First-principles data

According to HSE06, RhIrV2 in Cmmm (1 + 1 superlattice) has a ΘD (elastic) of 466.6 K. At the MACE-MPA-0 (machine-learned potential) level, AlPd2Ca in Pmmn shows a ΘD (elastic) of 225.8 K.